DFT results

Within GGA-PBEsol, TaRhNi2 intermetallic in I-4m2 (remark: doubtful) is found to have an electron-phonon coupling constant λ of 0.253.
Within TM, MgTiAuPd in F-43m is found to have a volume of 16.2 Å³/atom.
TaSn3S4Se4 in P3m1 was studied in r2SCAN+D3(BJ), where its lowest Γ-point phonon frequency excluding acoustic modes (imaginary reported as negative) equals -105.8 cm^-1.
the cesium yttrium selenide CsYSe2 in P-3m1 was studied in TASK, where its CBM effective mass equals 0.56 mₑ.